Compound, Symmetry, Theory, Calculated band gap [eV]
cubic perovskite SrNbO3, "Pm-3m, cubic", optB88-vdW, 0.00